Simulation summary

Compound & System & Functional & Remark & Thermodynamically stable charge state for E$_F$ at the Si$_{0.25}$Ge$_{0.75}$ valence band maximum [e] & Equilibrium charge state with E$_F$ at the conduction band edge of Si$_{0.25}$Ge$_{0.75}$ [e] \\
\hline
a Ge vacancy near the interface of SiO2 on relaxed Si0.25Ge0.75(001) & 6.1 Å into the Si0.25Ge0.75 from interface 2, at a site bonded to 3 Ge + 1 Si & DFT-HSE06 & one site in one model; shallow levels aren't counted; a nearby site is lower; a lower state of another sort isn't counted & 0.00 & -3 \\